[r²SCAN] α-diplatinum silicide, Ge at infinite dilution: heat of solution of germanium on the platinum sublattice = 1.84 eV, solution energy of Ge on the Pt site at saturation = 1.90 eV, Ge_Pt defect relaxation volume ΔV_rel = 3.5 Å^3, binding energy between a vacancy and substitutional germanium on the platinum site = 0.50 eV